Relaxed structures from a DFT study of Co on Ge's site at the Lomer edge dislocation in Ge (Fd-3m)

They can include metastable forms and reference structures, such as a clean host or a free molecule. Learned potentials proposed many of the starting structures, and made any amorphous part.

The defect in the dipole's cell (CoGe559, charge -1, net moment 2 μB), relaxed in r2SCAN:
560
Lattice="19.962 -20.1924 -2.0262 19.9653 20.1924 1.9898 0 0 16.0607" pbc="T T T"
Ge 20.051 -18.034 -0.018
Ge 18.171 -16.551 -0.019
Ge 22.155 -16.589 -0.022
Ge 20.489 -12.27 -0.019
Ge 24.502 -12.265 -0.023
Ge 16.585 -12.216 -0.013
Ge 12.649 -12.11 -0.005
Ge 14.652 -10.78 -0.012
Ge 18.556 -10.795 -0.016
Ge 22.498 -10.816 -0.021
Ge 26.569 -10.838 -0.024
Ge 8.647 -6.779 -0.007
Ge 12.64 -6.778 -0.011
Ge 16.515 -6.614 -0.013
Ge 20.392 -6.49 -0.02
Ge 24.431 -6.435 -0.019
Ge 28.562 -6.287 -0.023
Ge 32.659 -6.292 -0.027
Ge 10.643 -5.479 -0.01
Ge 6.784 -5.269 -0.008
Ge 14.503 -5.27 -0.012
Ge 18.35 -5.06 -0.017
Ge 22.331 -5.029 -0.02
Ge 34.823 -4.95 -0.029
Ge 26.404 -4.932 -0.015
Ge 30.61 -4.749 -0.015
Ge 9.398 -1.312 -0.01
Ge 11.89 -1.313 -0.01
Ge 5.638 -0.823 -0.004
Ge 15.65 -0.822 -0.016
Ge 1.608 -0.746 -0.002
Ge 19.682 -0.745 -0.018
Ge 23.726 -0.686 -0.022
Ge 37.496 -0.689 -0.035
Ge 27.838 -0.544 -0.038
Ge 33.39 -0.549 -0.031
Ge 19.694 -19.443 1.99
Ge 22.336 -15.155 1.987
Ge 18.354 -15.134 1.99
Ge 20.392 -13.699 1.988
Ge 24.425 -13.734 1.984
Ge 16.511 -13.589 1.993
Ge 10.643 -9.437 1.998
Ge 14.656 -9.436 1.994
Ge 18.558 -9.4 1.991
Ge 22.501 -9.361 1.986
Ge 26.572 -9.331 1.983
Ge 30.609 -9.322 1.98
Ge 8.631 -8.111 2
Ge 12.653 -8.11 1.996
Ge 16.58 -7.987 1.993
Ge 20.485 -7.917 1.989
Ge 24.501 -7.907 1.986
Ge 28.584 -7.809 1.983
Ge 10.644 -4.176 1.998
Ge 6.871 -3.907 1.999
Ge 14.418 -3.907 1.995
Ge 18.167 -3.641 1.989
Ge 22.151 -3.593 1.986
Ge 26.279 -3.451 1.993
Ge 34.954 -3.485 1.976
Ge 30.611 -3.196 1.988
Ge 8.872 -2.601 1.998
Ge 12.416 -2.603 1.997
Ge 5.194 -2.221 2.003
Ge 16.093 -2.22 1.992
Ge 20.041 -2.153 1.99
Ge 24.062 -2.098 1.989
Ge 37.155 -2.108 1.974
Ge 28.237 -1.888 2.016
Ge 32.999 -1.947 1.993
Ge 8.276 1.973 2.001
Ge 13.013 1.973 1.994
Ge 4.109 2.114 2.005
Ge 17.18 2.115 1.99
Ge 21.201 2.16 1.987
Ge 25.145 2.241 1.98
Ge 36.061 2.225 1.976
Ge 28.831 2.424 2.037
Ge 32.395 2.557 2.022
Ge 10.643 3.243 1.997
Ge 6.305 3.499 2.001
Ge 14.982 3.498 1.994
Ge 19.096 3.603 1.99
Ge 23.075 3.65 1.983
Ge 26.894 3.856 1.974
Ge 34.371 3.898 1.971
Ge 30.573 4.084 2.011
Ge 8.621 7.836 2
Ge 12.671 7.834 1.997
Ge 16.753 7.924 1.994
Ge 20.766 7.92 1.989
Ge 24.674 7.964 1.99
Ge 28.597 8.085 1.988
Ge 10.646 9.345 1.999
Ge 14.684 9.351 1.996
Ge 18.756 9.371 1.992
Ge 22.703 9.39 1.988
Ge 26.596 9.414 1.985
Ge 30.606 9.415 1.983
Ge 24.739 13.579 1.984
Ge 16.831 13.743 1.993
Ge 20.863 13.698 1.989
Ge 22.903 15.131 1.987
Ge 18.924 15.159 1.991
Ge 20.05 -18.034 3.997
Ge 18.17 -16.552 3.997
Ge 22.155 -16.589 3.994
Ge 20.489 -12.269 3.996
Ge 24.502 -12.265 3.991
Ge 16.585 -12.216 3.999
Ge 12.65 -12.109 3.997
Ge 14.652 -10.78 4
Ge 18.556 -10.795 3.998
Ge 22.498 -10.816 3.993
Ge 26.57 -10.838 3.99
Ge 8.647 -6.779 4.007
Ge 12.64 -6.777 4.003
Ge 16.515 -6.614 4
Ge 20.393 -6.489 3.995
Ge 24.431 -6.433 3.991
Ge 28.562 -6.283 3.988
Ge 32.66 -6.29 3.985
Ge 10.643 -5.479 4.005
Ge 6.784 -5.269 4.007
Ge 14.504 -5.27 4.003
Ge 18.35 -5.06 3.998
Ge 22.331 -5.026 3.994
Ge 26.402 -4.928 3.99
Ge 34.824 -4.947 3.983
Ge 30.612 -4.745 3.987
Ge 9.398 -1.313 4.006
Ge 11.889 -1.314 4.005
Ge 5.64 -0.823 4.011
Ge 15.643 -0.822 4
Ge 1.614 -0.746 4.013
Ge 19.666 -0.746 3.998
Ge 23.689 -0.685 3.994
Ge 37.507 -0.687 3.98
Ge 33.403 -0.501 3.984
Ge 27.789 -0.372 3.985
Ge 7.867 0.555 4.009
Ge 13.418 0.556 4.002
Ge 3.767 0.695 4.013
Ge 17.515 0.696 3.998
Ge 21.544 0.751 3.995
Ge 35.632 0.822 3.981
Ge 25.537 0.852 3.992
Ge 31.737 1.249 3.984
Co 29.354 1.288 3.989
Ge 10.645 4.78 4.005
Ge 6.437 4.962 4.009
Ge 14.853 4.961 4.002
Ge 18.919 5.037 3.998
Ge 22.898 5.059 3.995
Ge 26.764 5.213 3.99
Ge 34.471 5.251 3.985
Ge 30.598 5.428 3.989
Ge 8.594 6.315 4.007
Ge 12.695 6.314 4.004
Ge 16.827 6.456 4.001
Ge 20.861 6.494 3.997
Ge 24.759 6.58 3.992
Ge 28.611 6.744 3.989
Ge 32.592 6.74 3.986
Ge 18.756 10.824 3.999
Ge 22.698 10.788 3.993
Ge 26.594 10.757 3.991
Ge 14.685 10.857 4.003
Ge 24.671 12.207 3.992
Ge 16.757 12.277 4.001
Ge 20.77 12.27 3.996
Ge 12.673 12.379 4.006
Ge 23.086 16.55 3.995
Ge 19.106 16.594 3.998
Ge 21.211 18.038 3.996
Ge 28.829 2.428 5.937
Ge 32.392 2.558 5.948
Ge 19.686 -19.443 6.005
Ge 22.336 -15.154 6.002
Ge 18.355 -15.133 6.004
Ge 20.393 -13.698 6.003
Ge 24.426 -13.733 5.999
Ge 16.515 -13.584 6.009
Ge 10.643 -9.438 6.009
Ge 14.657 -9.435 6.006
Ge 18.558 -9.4 6.006
Ge 22.501 -9.361 5.999
Ge 26.572 -9.33 5.996
Ge 30.609 -9.322 5.993
Ge 8.632 -8.111 6.014
Ge 12.653 -8.11 6.01
Ge 16.581 -7.987 6.007
Ge 20.485 -7.917 6.003
Ge 24.501 -7.906 5.997
Ge 28.584 -7.809 5.993
Ge 10.644 -4.177 6.013
Ge 6.871 -3.908 6.015
Ge 14.418 -3.908 6.011
Ge 18.166 -3.643 6.006
Ge 22.151 -3.593 6.002
Ge 34.955 -3.485 5.991
Ge 26.28 -3.447 5.984
Ge 30.611 -3.194 5.985
Ge 8.872 -2.601 6.014
Ge 12.416 -2.603 6.013
Ge 5.194 -2.221 6.018
Ge 16.093 -2.22 6.008
Ge 20.041 -2.153 6.005
Ge 24.061 -2.098 5.999
Ge 37.155 -2.108 5.986
Ge 28.239 -1.883 5.96
Ge 32.999 -1.947 5.974
Ge 8.276 1.972 6.017
Ge 13.013 1.973 6.01
Ge 4.109 2.114 6.021
Ge 17.18 2.115 6.006
Ge 21.201 2.16 6.004
Ge 25.146 2.242 6.004
Ge 36.061 2.224 5.987
Ge 10.643 3.243 6.013
Ge 6.305 3.498 6.016
Ge 14.982 3.498 6.01
Ge 19.096 3.603 6.007
Ge 23.075 3.649 6.007
Ge 26.893 3.859 6.009
Ge 34.369 3.896 5.998
Ge 30.572 4.086 5.968
Ge 8.621 7.836 6.014
Ge 12.671 7.835 6.012
Ge 16.753 7.924 6.009
Ge 20.766 7.92 6.003
Ge 24.674 7.965 5.993
Ge 28.597 8.085 5.991
Ge 10.646 9.346 6.013
Ge 14.684 9.351 6.01
Ge 18.756 9.371 6.007
Ge 22.703 9.39 5.998
Ge 26.596 9.414 5.997
Ge 30.606 9.415 5.993
Ge 24.739 13.579 5.999
Ge 16.831 13.744 6.008
Ge 20.863 13.699 6.004
Ge 22.903 15.131 6.002
Ge 18.924 15.16 6.005
Ge 20.048 -18.034 8.012
Ge 22.154 -16.589 8.009
Ge 18.169 -16.55 8.012
Ge 20.489 -12.269 8.01
Ge 24.502 -12.265 8.006
Ge 16.586 -12.213 8.015
Ge 12.648 -12.107 8.007
Ge 14.651 -10.779 8.011
Ge 18.557 -10.793 8.014
Ge 22.498 -10.816 8.006
Ge 26.569 -10.838 8.003
Ge 8.647 -6.78 8.022
Ge 12.64 -6.779 8.018
Ge 16.513 -6.617 8.017
Ge 20.392 -6.49 8.01
Ge 24.432 -6.433 8
Ge 28.562 -6.287 7.999
Ge 32.659 -6.292 7.997
Ge 10.643 -5.48 8.021
Ge 6.785 -5.27 8.023
Ge 14.503 -5.271 8.018
Ge 18.348 -5.062 8.014
Ge 22.331 -5.028 8.008
Ge 26.405 -4.929 7.993
Ge 34.823 -4.95 7.995
Ge 30.61 -4.748 7.988
Ge 9.398 -1.313 8.021
Ge 11.89 -1.314 8.02
Ge 5.638 -0.823 8.027
Ge 15.65 -0.822 8.015
Ge 1.608 -0.746 8.028
Ge 19.682 -0.745 8.014
Ge 23.726 -0.685 8.01
Ge 37.495 -0.689 7.994
Ge 27.839 -0.542 8.016
Ge 33.39 -0.548 7.997
Ge 7.866 0.555 8.024
Ge 13.421 0.555 8.017
Ge 3.764 0.695 8.028
Ge 17.524 0.696 8.014
Ge 21.565 0.749 8.01
Ge 25.603 0.83 8.003
Ge 35.618 0.825 7.994
Ge 29.368 1.327 8.033
Ge 31.858 1.318 7.991
Ge 10.645 4.781 8.021
Ge 6.437 4.963 8.024
Ge 14.853 4.962 8.017
Ge 18.917 5.038 8.014
Ge 22.894 5.062 8.012
Ge 26.752 5.249 7.996
Ge 34.472 5.262 7.997
Ge 30.593 5.428 7.967
Ge 8.594 6.315 8.022
Ge 12.695 6.314 8.019
Ge 16.826 6.457 8.017
Ge 20.858 6.496 8.014
Ge 24.741 6.599 8.003
Ge 32.586 6.745 7.989
Ge 28.615 6.756 8
Ge 18.756 10.824 8.014
Ge 22.699 10.788 8.005
Ge 26.594 10.757 8.003
Ge 14.685 10.857 8.017
Ge 24.671 12.207 8.006
Ge 16.757 12.277 8.016
Ge 20.77 12.269 8.01
Ge 12.673 12.379 8.017
Ge 23.087 16.549 8.01
Ge 19.106 16.594 8.014
Ge 21.212 18.037 8.01
Ge 19.686 -19.443 10.02
Ge 22.336 -15.154 10.017
Ge 18.356 -15.132 10.02
Ge 20.394 -13.696 10.018
Ge 24.426 -13.733 10.014
Ge 16.516 -13.583 10.023
Ge 10.644 -9.438 10.028
Ge 14.651 -9.443 10.025
Ge 18.558 -9.399 10.021
Ge 22.501 -9.361 10.013
Ge 26.572 -9.332 10.011
Ge 30.609 -9.323 10.008
Ge 8.632 -8.112 10.03
Ge 12.653 -8.11 10.026
Ge 16.577 -7.992 10.024
Ge 20.485 -7.917 10.018
Ge 24.502 -7.908 10.009
Ge 28.583 -7.812 10.007
Ge 10.644 -4.177 10.028
Ge 6.871 -3.908 10.03
Ge 14.418 -3.908 10.026
Ge 18.168 -3.643 10.021
Ge 22.152 -3.596 10.017
Ge 26.266 -3.489 10.014
Ge 34.953 -3.492 10.006
Ge 30.612 -3.23 10.009
Ge 8.872 -2.601 10.028
Ge 12.416 -2.604 10.028
Ge 5.194 -2.222 10.034
Ge 16.094 -2.221 10.023
Ge 20.043 -2.155 10.02
Ge 24.066 -2.107 10.016
Ge 37.152 -2.109 10.001
Ge 28.236 -1.968 10.013
Ge 32.984 -1.964 10.004
Ge 8.275 1.973 10.031
Ge 13.014 1.972 10.025
Ge 4.107 2.114 10.036
Ge 17.183 2.114 10.021
Ge 21.206 2.158 10.018
Ge 25.159 2.22 10.013
Ge 36.061 2.221 10.003
Ge 28.84 2.603 10.029
Ge 32.381 2.599 10.002
Ge 10.643 3.243 10.028
Ge 6.304 3.499 10.031
Ge 14.984 3.498 10.025
Ge 19.099 3.603 10.021
Ge 23.084 3.642 10.017
Ge 26.837 3.905 10.014
Ge 34.381 3.905 10.007
Ge 30.609 4.178 10.009
Ge 8.621 7.836 10.029
Ge 12.671 7.835 10.026
Ge 16.752 7.925 10.024
Ge 20.765 7.922 10.02
Ge 24.67 7.974 10.01
Ge 28.599 8.091 10.006
Ge 10.646 9.346 10.027
Ge 14.684 9.352 10.025
Ge 18.756 9.372 10.022
Ge 22.698 9.396 10.014
Ge 26.596 9.417 10.011
Ge 30.608 9.42 10.008
Ge 24.739 13.577 10.014
Ge 16.831 13.743 10.024
Ge 20.864 13.697 10.019
Ge 22.903 15.13 10.017
Ge 18.925 15.158 10.02
Ge 20.048 -18.034 12.028
Ge 22.154 -16.589 12.024
Ge 18.169 -16.55 12.027
Ge 20.49 -12.267 12.026
Ge 24.503 -12.264 12.022
Ge 16.587 -12.213 12.031
Ge 12.647 -12.108 12.047
Ge 14.651 -10.78 12.039
Ge 18.557 -10.793 12.028
Ge 22.5 -10.814 12.023
Ge 26.57 -10.837 12.02
Ge 8.647 -6.78 12.038
Ge 12.64 -6.779 12.035
Ge 16.513 -6.617 12.031
Ge 20.392 -6.491 12.026
Ge 24.425 -6.448 12.021
Ge 28.56 -6.298 12.018
Ge 32.661 -6.3 12.016
Ge 10.643 -5.48 12.036
Ge 6.784 -5.27 12.038
Ge 14.503 -5.271 12.034
Ge 18.348 -5.062 12.028
Ge 22.331 -5.031 12.025
Ge 26.396 -4.954 12.02
Ge 34.822 -4.953 12.014
Ge 30.611 -4.765 12.017
Ge 9.398 -1.313 12.036
Ge 11.891 -1.314 12.035
Ge 5.637 -0.823 12.041
Ge 15.651 -0.822 12.03
Ge 1.607 -0.746 12.043
Ge 19.683 -0.746 12.028
Ge 23.727 -0.691 12.025
Ge 37.495 -0.691 12.01
Ge 27.833 -0.552 12.019
Ge 33.391 -0.552 12.014
Ge 7.865 0.555 12.039
Ge 13.422 0.555 12.032
Ge 3.763 0.695 12.043
Ge 17.526 0.695 12.028
Ge 21.568 0.749 12.025
Ge 25.602 0.826 12.022
Ge 35.619 0.825 12.011
Ge 29.369 1.31 12.018
Ge 31.859 1.316 12.016
Ge 10.645 4.781 12.036
Ge 6.437 4.963 12.039
Ge 14.853 4.962 12.032
Ge 18.918 5.038 12.028
Ge 22.899 5.058 12.024
Ge 26.745 5.265 12.02
Ge 34.472 5.265 12.015
Ge 30.613 5.476 12.018
Ge 8.594 6.316 12.037
Ge 12.695 6.315 12.034
Ge 16.826 6.457 12.031
Ge 20.861 6.493 12.027
Ge 24.736 6.609 12.022
Ge 28.613 6.769 12.02
Ge 32.607 6.773 12.016
Ge 18.756 10.824 12.03
Ge 22.699 10.789 12.024
Ge 26.596 10.755 12.022
Ge 14.684 10.857 12.032
Ge 24.672 12.205 12.022
Ge 16.756 12.276 12.03
Ge 20.77 12.27 12.027
Ge 12.672 12.378 12.031
Ge 23.086 16.549 12.025
Ge 19.104 16.592 12.028
Ge 21.21 18.037 12.025
Ge 19.687 -19.443 14.035
Ge 22.336 -15.154 14.032
Ge 18.355 -15.132 14.036
Ge 20.394 -13.697 14.033
Ge 24.426 -13.733 14.029
Ge 16.516 -13.583 14.038
Ge 10.643 -9.438 14.047
Ge 14.656 -9.435 14.043
Ge 18.558 -9.4 14.038
Ge 22.501 -9.362 14.033
Ge 26.572 -9.333 14.029
Ge 30.609 -9.324 14.026
Ge 8.632 -8.111 14.047
Ge 12.653 -8.11 14.043
Ge 16.581 -7.987 14.04
Ge 20.485 -7.918 14.034
Ge 24.501 -7.909 14.033
Ge 28.584 -7.812 14.03
Ge 10.644 -4.177 14.043
Ge 6.871 -3.907 14.045
Ge 14.419 -3.908 14.041
Ge 18.168 -3.643 14.035
Ge 22.152 -3.597 14.032
Ge 26.266 -3.49 14.025
Ge 34.953 -3.492 14.021
Ge 30.611 -3.231 14.025
Ge 8.872 -2.601 14.044
Ge 12.416 -2.603 14.043
Ge 5.194 -2.221 14.049
Ge 16.094 -2.22 14.038
Ge 20.044 -2.155 14.035
Ge 24.066 -2.107 14.033
Ge 37.151 -2.109 14.018
Ge 28.235 -1.969 14.025
Ge 32.984 -1.964 14.024
Ge 8.275 1.972 14.047
Ge 13.014 1.972 14.04
Ge 17.183 2.114 14.036
Ge 21.206 2.158 14.033
Ge 25.159 2.22 14.032
Ge 36.061 2.221 14.021
Ge 28.84 2.602 14.007
Ge 32.381 2.599 14.03
Ge 10.643 3.243 14.043
Ge 6.304 3.499 14.046
Ge 14.984 3.498 14.04
Ge 19.099 3.603 14.036
Ge 23.084 3.642 14.033
Ge 26.837 3.904 14.026
Ge 34.382 3.905 14.023
Ge 30.609 4.177 14.028
Ge 8.621 7.836 14.044
Ge 12.67 7.835 14.042
Ge 16.752 7.925 14.039
Ge 20.765 7.922 14.033
Ge 24.671 7.972 14.035
Ge 28.599 8.09 14.033
Ge 10.645 9.346 14.043
Ge 14.683 9.352 14.04
Ge 18.756 9.372 14.036
Ge 22.699 9.395 14.033
Ge 26.596 9.416 14.032
Ge 30.608 9.42 14.028
Ge 24.739 13.578 14.03
Ge 16.832 13.741 14.039
Ge 20.864 13.697 14.036
Ge 22.903 15.13 14.033
Ge 18.924 15.158 14.036
Ge 4.107 2.114 14.05
Ge 13.421 0.556 16.047
Ge 17.524 0.696 16.043
Ge 21.566 0.75 16.04
Ge 25.603 0.829 16.042
Ge 35.619 0.825 16.029
Ge 29.37 1.322 16.002
Ge 31.86 1.318 16.04
Ge 14.852 4.962 16.047
Ge 18.917 5.038 16.043
Ge 22.893 5.062 16.038
Ge 26.754 5.247 16.046
Ge 34.473 5.262 16.033
Ge 12.695 6.315 16.049
Ge 16.825 6.457 16.046
Ge 20.858 6.496 16.04
Ge 24.743 6.597 16.042
Ge 32.586 6.743 16.045
Ge 28.616 6.756 16.041
Ge 18.757 10.823 16.045
Ge 22.699 10.787 16.042
Ge 26.594 10.757 16.039
Ge 14.684 10.856 16.049
Ge 24.671 12.206 16.038
Ge 16.757 12.275 16.047
Ge 20.77 12.269 16.043
Ge 23.086 16.549 16.04
Ge 19.104 16.593 16.044
Ge 21.209 18.037 16.041
Ge 7.866 0.555 16.054
Ge 3.764 0.695 16.058
Ge 10.645 4.781 16.051
Ge 6.437 4.963 16.054
Ge 30.592 5.426 16.071
Ge 8.594 6.316 16.052
Ge 12.672 12.377 16.053
